crystal; space group; functional; result
Be4Al7CrO16 (beryllium aluminum chromium oxide); Pm; r2SCAN+U; E_f -3.22 eV per atom
LiCa2NiN2; P42/mnm; r2SCAN+DMFT at 600 K with no U on the anions; "threshold energy hν for an absorption coefficient of 5 per μm (insulator, DMFT) 1.6 eV; fraction of incident solar energy absorbed by the 200 nm insulating layer in DMFT 69 %; absorption coefficient at a wavelength of 5000 nm from dynamical mean-field theory 0.0 per μm; 5000 nm optical reflectivity within DMFT 23 %"